At the ωB97M-V//ωB97X-D3(BJ) level, the gas-phase dissociative electron attachment e⁻ + Ni(CO)2(NMe3) → Ni(CO)2⁻ + NMe3 (remark: not checked against measurements; the double hybrid and the other functionals disagree) shows a reaction threshold energy from thermochemistry at 0 K of 0.52 eV.
At the rev-vdW-DF2//r2SCAN+rVV10 level, the reaction H2 → H* + H* on pristine (110) surface of RuO2 (simulation cell cross-section 1.18 nm²) (remark: not checked against measurements; its electronic state is in doubt; r2SCAN+rVV10's magnetism here may be an artefact) shows a final-state energy with products adsorbed, relative to reactants at infinite separation of -0.95 eV.
According to PBE0-D3(BJ)//ωB97X-D3(BJ), the gas-phase dissociative electron attachment e⁻ + ScCl2(OiPr) → ScCl(OiPr)⁻ + Cl (remark: not checked against measurements) has a reaction threshold energy from thermochemistry at 0 K of 4.34 eV.
According to HSE, oxygen vacancy in a metal-insulator-metal structure with amorphous Al2O3 and Ru(0001) electrodes (in a-Al2O3, 7.5 Å from the outermost atomic plane of the electrode at interface 2, coordinated by 3 Al, 10.5×10¹³ cm⁻²) (remark: one site in one model; includes a wider rearrangement of the stack; run without spin; not checked against measurements) has an E^f at E_F of the metal electrode, vs. O2 molecules of 3.74 eV, an energy change on transferring O from this site to an interstitial site within the gate metal (negative if favorable) of 4.84 eV and a segregation energy of this site's O to the nearer interface (negative = segregation favored) of 0.75 eV.
At the PBEsol on r2SCAN geometries level, an Al atom dissolved interstitially in amorphous Ru50Ti50 (optimized from starting points in the largest free-volume pockets, avg. over sites) (remark: not checked against measurements; a learned potential made the glass; other atoms move most in some hops; some hops don't start from their lowest state; the glass settled further at some sites) shows an insertion energy at the transition state of the easiest hop, with respect to bulk Al of 0.29 eV.
According to optB88-vdW//rev-vdW-DF2, the reaction SiFI3* → SiFI2* + I* on Si-terminated IrSi(011) (axes b < a < c) (remark: not checked against measurements) has a ΔE_r (each adsorbed species calculated separately) of -1.81 eV.
According to HSE06 on r2SCAN geometries, an O atom (bonded to 2 In and 1 Zn; 3.02 Å from the defect) at an O vacancy holding one H (charge -1; as H on metal; the missing O was bonded to 2 In and 1 Zn; nearest metals Ga at 1.1 Å, Zn at 1.8 Å, Zn at 2.0 Å, In at 3.3 Å and Zn at 3.4 Å) in amorphous InGaZnO_x (In/Ga/Zn molar ratio 3/1/1) (remark: such values missed their lab check; a learned potential made the glass; it may ionize in a larger cell; metals trap two of the electrons, and in HSE06 such forms are almost never as stable as charge +1; the sign means little, as η is near 1) has a ¹⁷O C_Q of 4.99 MHz.
At the r²SCAN level, the H_i defect in silver (Ag) (space group Fm-3m) (lowest-energy structure on the migration pathway) (remark: a rival form or path lies close; the same calculation in PBEsol missed its lab check) shows a relaxation volume of 3.3 Å³.
At the LAK on r2SCAN geometries level, an In atom (neighbours O at 2.04, 2.09, 2.12 and 2.23 Å; nearest metal Ga at 2.95 Å; 2.37 Å from the defect) at an O vacancy (charge +1; the missing O was bonded to 1 In, 1 Ga and 1 Zn; nearest metals Ga at 1.7 Å, Zn at 2.1 Å, In at 2.4 Å, Zn at 3.0 Å and Ga at 3.5 Å) in glassy InGaZnO4 (remark: a learned potential made the glass; this form is never the stable one in HSE06) shows a s-orbital spin population in the atom's PAW sphere of 0.004 electrons, an on-site p spin magnetisation within the PAW radius of 0.005 electrons and a local d spin magnetization in the PAW sphere of 0.007 electrons.
According to rev-vdW-DF2, Ti(cyclo[CCHCHCHCH]) adsorbed on Si-terminated C54-TiSi2(111) precovered with 8.8 Si per nm² (1.36 nm² cell) has a q_Bader(ads) of 0.15 e, a change in surface work function after adsorption of -0.40 eV and a top harmonic vibrational frequency of the adsorbed species of 3149 cm^-1.
At the ωB97M-V/C-PCM//B3LYP-D4 level, the aqueous cleavage of the Si-O bond of Si(C3H7)(OH)2-OSiH3 (a cluster model of a low-k film or a silane's monolayer) by HF2⁻ (associative attack at 1 molar etchant, with 3 more water molecules included explicitly) (remark: this method missed its lab check) shows a ΔG(separated reactants → reactant complex) at 25 °C of 15.7 kJ mol⁻¹, a first transition-state free energy referenced to the reactants at infinite separation (silicon–fluorine bond formation, 25 °C) of 63.8 kJ mol⁻¹, a free energy ΔG of the reaction intermediate referenced to infinitely separated reactants (adduct, 25 °C) of 47.4 kJ mol⁻¹, a Gibbs energy of the Si–O cleavage/H-transfer transition state TS2 at 25 °C relative to the reactants at infinite separation of 54.3 kJ mol⁻¹ and a G(product complex) − G(separated reactants) at 25 °C of 20.3 kJ mol⁻¹.
According to harmonic transition-state theory on RPBE//rev-vdW-DF2, the dissociation of cyclo[CH2CH2CHCHCH]* into CpH* and H* on the Mo(321) surface has a log10 of the rate constant of the forward reaction in s⁻¹ at 200 °C of 8.8, a log10 of the rate constant of the forward reaction in s⁻¹ at 300 °C of 9.5, a log10 of the rate constant of the forward reaction in s⁻¹ at 400 °C of 10.0 and a base-10 logarithm of the per-site reverse rate constant in s⁻¹ at 300 °C and unit coverages of 6.0.
At the a collision-limit estimate on ωB97M(2)//PBE0-D3(BJ) with Lindemann falloff level, the gas-phase reaction CHCCHCO → CHCCH + CO (remark: not checked against measurements; the products need a change of spin) shows a lg(k_upper / s⁻¹) at 300 °C, 100 Pa of N2 of -5.2.
At the GGA-PBEsol level, the band of the twist of CH2 bonded to C and S (mixed with the rock of CH3 bonded to C; wag of CH2 bonded to C and S; one mode per cell) at the reacting site after the step OH* + EtSH → SEt* + H2O on hydroxyl-terminated monoclinic HfO2(-111) with 2.3 terminal and 2.3 bridged OH per nm² (supercell cross-section 1.3 nm²) (remark: not checked against measurements; the product may have lower forms; rough, from few k-points) shows an IR band intensity per simulation cell (sum over both field directions parallel to the surface) of 4.0 km/mol.
At the ωB97M-V//ωB97X-D3(BJ) level, the gas-phase dissociation Si(OH)2(OEt)⁺ → Si(OH)2 + OEt⁺ (rearranged) (remark: not checked against measurements) shows a dissociation energy D_0 of 2.64 eV.
According to r2SCAN+rVV10, the reaction Si-O + NH3 → Si-NH2 + H-O of one molecule with one Si-O bond in SiO2 with an amorphous structure (one bond selected for low TS and product energies, r = 1.65 Å, CN(attacked Si) = 4 O, CN(leaving O) = 2 Si, angle at the leaving atom 157°) (remark: this method missed its lab check on reaction energies; a learned potential made the glass) has a Gibbs free energy of reaction at 25 °C with each gas at 1 bar of 0.24 eV, a Gibbs free energy of reaction at 400 °C with each gas at 1 bar of 0.88 eV and a Gibbs free energy of reaction at 900 °C with each gas at 1 bar of 1.67 eV.
According to PBE0-D3(BJ), the gas-phase reaction As(nPr)Cl2 → AsCl2 + nPr has a bond dissociation enthalpy at 298 K of 248.7 kJ mol⁻¹ and a reaction entropy at a temperature of 298 K and a pressure of 1 bar of 195 J/(mol K).
According to transition-state theory with Eckart tunneling on ωB97M-V//ωB97X-D3(BJ), the oxidative addition PtCl2(CO)(g) + HCl(g) → PtHCl3(CO)(g) (remark: this method missed its lab check on rates; may be far slower at low pressure) has a log10(k_∞/k_coll) at 100 °C of -6.4, a log10(k_∞/k_coll) at 200 °C of -5.8, a log10(k_∞/k_coll) at 300 °C of -5.5 and a log10(k_∞/k_coll) at 400 °C of -5.2.
At the r2SCAN-D4//ωB97X-D3(BJ) level, the reactant complex of the gas-phase reaction Hf(N(CH3)2)3Cp + HOSiH2OSiH2OH → Hf(OSiH2OSiH2OH)(N(CH3)2)3 + CpH (singlet; second reactant: a molecular model of a pair of neighbouring silanols; surface modeled: silica) (remark: not checked against measurements) shows a 298 K enthalpy referenced to the isolated reactants of -74.4 kJ mol⁻¹.
According to harmonic transition-state theory on rev-vdW-DF2, the surface reaction AlHCl_ads → AlH_ads + Cl_ads on single-crystal Ni(111) (remark: this method missed its lab check on barriers) has a log10 of the rate constant of the forward reaction in s⁻¹ at 200 °C of 11.5, a log10 of the rate constant of the forward reaction in s⁻¹ at 300 °C of 11.7, a log10 of the rate constant of the forward reaction in s⁻¹ at 400 °C of 11.8 and a base-10 logarithm of the per-site reverse rate constant in s⁻¹ at 300 °C and unit coverages of 10.3.
At the HSE06-D3(BJ)//r2SCAN+rVV10 level, the etch step (*Si)2(*SiF)GeF + F2(g) → (*Si)2GeF2 + *SiF2 (F2 breaking the Ge-Si dimer bond; Ge in place of the reacting Si atom) on Si(100)-(2×1), with one F on each dimer atom (1.18 nm² cell) (remark: not checked against measurements) shows a reaction energy with the separated reactants as the zero of energy of -7.36 eV.
According to transition-state theory on optB88-vdW//r2SCAN+rVV10, the reaction [CH3O3S]* + HfCp(NMe2)3 → NMe2* + [CH3O3S]Hf(C5H5)(NMe2)2* (HfCp(NMe2)3 = (cyclopentadienyl)tris(dimethylamido)hafnium) at a full inhibitor layer of methanesulfonic acid (bound by MeSO3H → CH3SO3* + ½ H2; 6.1 per nm²), less one molecule per cell, on clean W(110) surface (1.48 nm² supercell, gas pressure 10 Pa) (remark: not checked against measurements; a lower path may exist; from a constrained structure, not a true saddle; the final products' energy is unknown; with estimated vibrations) has a log10(r_net / s⁻¹) per site at 150 °C, competing reactions neglected of -64.0, a log10(r_net / s⁻¹) per site at 250 °C, competing reactions neglected of -53.2 and a log10(r_net / s⁻¹) per site at 350 °C, competing reactions neglected of -45.8.
At the HSE06 (relaxed in HSE06) level, interstitial oxygen in amorphous indium gallium oxide (In:Ga = 1:1) (at a site where it rests at charge 0 as a peroxide ion, with O bonded to In at 2.19 Å, In at 2.24 Å, Ga at 2.33 Å, and O bonded to Ga at 1.87 Å, In at 2.36 Å) (remark: a learned potential made the glass; not checked against measurements, and a related check on crystals missed; one site in one model) shows an effective correlation energy U of -0.26 eV.
According to r²SCAN, C4NiSc3 (space group Immm) (r2SCAN-relaxed structure, a < b < c) has a specific Sharvin conductance, (001) plane of 0.136 ×10¹⁵ S/m², a specific Sharvin conductance, (100) plane of 0.337 ×10¹⁵ S/m², a specific Sharvin conductance, (010) plane of 0.285 ×10¹⁵ S/m², a specific Sharvin conductance, (110) plane of 0.315 ×10¹⁵ S/m², a specific Sharvin conductance, (101) plane of 0.328 ×10¹⁵ S/m² and a specific Sharvin conductance, (011) plane of 0.273 ×10¹⁵ S/m².